Crystal; Space group; System; Theory; Remark; Result
In₃AsSe₆; P-1, triclinic; -; DD-RSH-CAM with spin-orbit coupling; -; calculated difference between the lowest direct and fundamental band gaps (E_dir − Eg) in DD-RSH-CAM 0.51 eV
NbBiBa₃O₈; R3m, rhombohedral; no spin; r²SCANh; -; calculated bandgap 3.21 eV
Hg₃Mg₅; P6₃/mcm, hexagonal; H interstitial defect; DFT (r2SCAN); -; "binding energy for single-H insertion -0.07 eV; ΔV_rel(H_i) 3.1 Å^3; change in total magnetic moment of the cell on adding one H atom 0.00 μB"
Pd₃Se₄; R-3m, rhombohedral; -; DFT (r2SCAN); -; magnetic moment per atom 0.00 μ_B/atom
GaInTe; R-3m, rhombohedral; -; r²SCAN+rVV10; -; mean atomic volume 29.0 A^3/atom
V2SnC MAX phase; P63/mmc; (0001) surface, sites: 1; RPA, on RPBE's structures; -; hydrogen adsorption energy in the random phase approximation -1.05 eV
Bi₃RbO₄I₂; Amm2, orthorhombic; -; DFT (r2SCAN); -; magnetic moment per atom 0.00 μ_B/atom
CoNiB; Fmmm; -; DFT (r2SCAN); -; bulk modulus B 264 GPa
TiNi₄GeO₈; F-43m, cubic; element: O, face: (1 1 0); r²SCAN+U; -; E_f(V_O) at the surface 3.16 eV
Y4Al2O; I4/mmm; -; r²SCAN+rVV10; -; magnetic moment per atom 0.00 μ_B/atom
Mn₃Cd₂O₈; C2/m, monoclinic; -; r²SCAN+U; -; formation enthalpy -1.76 eV per atom
Al₇MnGd₈O₂₄; P-1, triclinic; -; hybrid DFT (HSE06); the magnetic order is undecided; "maximum local magnetic moment 6.88 μB; saturation magnetic polarisation Js 0.67 T; lowest energy among non-FM spin configurations, referenced to FM -3 meV per magnetic atom"